First-principles data

PBEsol gives fluorite-type platinum dialuminide [Fm3̄m] (+1.5% isotropic strain within the (110) plane) (remark: doubtful) a strain-induced change in total energy of 4.223 meV per atom.

PBE gives ZnTe [F-43m] (+3% uniaxial strain along [111], other dimensions held) a strain-induced change in total energy of 5.958 meV per atom and a uniaxial stress (+ tensile, − compressive) of 2.378 GPa.